Simulation summary

## a-InGaZnO4 (cooling rate 270 K/ps), In atom (bonded to 6 O; 3.53 Å from the defect) at an O vacancy holding one H (charge +1; as H on metal; the missing O was bonded to 1 In, 1 Ga and 2 Zn; nearest metals Ga at 1.9 Å, Zn at 2.4 Å, Zn at 2.5 Å, In at 2.8 Å and Ga at 3.3 Å)
LAK on r2SCAN geometries results
remark: such values missed their lab check, which had only other elements; a learned potential made the glass
¹¹⁵In C_Q: 180 MHz